β-berlinite (AlPO4): calculated and measured properties

Lattice constant a: calculated: HSE06 5.118 Å | experiment: 5.029 Å (high-quartz, high-temperature form)
Lattice constant c: calculated: HSE06 11.26 Å | experiment: 11.05 Å (high-quartz, high-temperature form)